Calculated properties

When the AlSb(001)/YSi interface is calculated with r2SCAN, the interface energy is 0.169 J/m².